Simulation summary

Formula, Case, Functional, Ga-S distance [Å]
gaseous GaS, name: gallium monosulfide, ωB97X-D3(BJ), 2.066